A (100) slab of WTaSi4 (tungsten tantalum silicide) in Cmmm (slab thickness = 6.9 Å) was studied in DFT (PBEsol) (remark: doubtful: it includes the strain energy of another functional's geometry), where its surface energy σ equals 2.49 J/m^2.
A (110) slab of ordered Zr0.5Ti0.5N in P4/mmm (slab thickness = 6.6 Å) was studied in DFT (PBEsol), where its surface energy σ equals 1.46 J/m^2.